r2SCANh run on cubic ThAuIn in F-43m finished: net moment = 0.00 μB per atom
G0W0 with spin-orbit coupling run on IrAsSe in R-3 finished: calculated band gap = 1.24 eV
r2SCAN+rVV10 run on rock-salt yttrium monosulfide in Fm-3m finished: energy of formation = -2.31 eV per atom
DFT (r2SCAN) run on orthorhombic PdPtB in P212121 finished: bulk modulus = 207 GPa